- Mg2AgZn2Hg in C2/m: DFT-r2SCAN (remark: doubtful: the cell and its end members may not have kept one structure) energy of mixing from Mg2AgZn3 and Mg2AgHg3 in the R-3m structure -3.591 meV/atom